DFT results

With N12, we obtain for TiTa2SiC4 (space group P3m1, No. 156) (-2% biaxial strain in the (10-10) plane) an average DOS within approximately ±0.2 eV of the Fermi level of 0.416 states/eV per atom, an E_strain of 8.990 meV atom⁻¹ and a half-trace of the in-plane stress tensor (compression negative) of -5.849 GPa.